We ran GGA-PBEsol on chalcopyrite ZnSnP2 (+2% biaxial strain in the (001) plane) and found that its median energy of optical transitions is 3.636 eV, its ΔE vs. the undeformed cell is 5.652 meV atom⁻¹ and its average of the two in-plane principal stresses (tension taken as positive) is 2.040 GPa. When MnAgIn2Te4 in I-42m is calculated with PBEsol+DMFT, the largest persistent d-electron local moment in the paramagnet is 3.935 μ_B and the maximum short-time (τ = 0) d-shell moment is 4.000 μ_B.